DFT results

Within r2SCAN+D3(BJ)-ATM+SOC, Cs3K3H4F2 [C2] (remark: doubtful: the cell and its end members may not have kept one structure) is found to have an energy of mixing from K3H2F and Cs3H2F in the Immm structure of 24.36 meV/atom.